First-principles data

N at the Σ19 (331)[1$\bar{1}$0] symmetric tilt CSL boundary in fcc Cu, with 0.9 solute atoms per square nanometre
functional: RPBE
remark: the same calculation in r2SCAN missed its lab check
most negative segregation energy among the sites, from the most stable site in bulk Cu (negative = attractive): -0.48 eV